r2SCAN + Boltzmann transport gives molybdenum cobalt boride (MoCo2B4) (Immm) (remark: this method missed its lab check) a phonon-limited resistivity at 673 K (along a) of 29.5 μΩ cm, a phonon-limited resistivity at 673 K (along b) of 25.2 μΩ cm, a phonon-limited resistivity at 673 K (along c) of 41.0 μΩ cm and a phonon-limited resistivity at 673 K (averaged over directions) of 30.6 μΩ cm.